First-principles data

Cr at the [001] Σ13 (510) symmetric tilt grain boundary in bcc Mo (one solute atom per 0.76 nm²) was studied in DFT (PBEsol) (remark: the same calculation in r2SCAN missed its lab check), where its E_seg,min (from a bulk Mo substitutional site, negative if bound) equals -0.47 eV.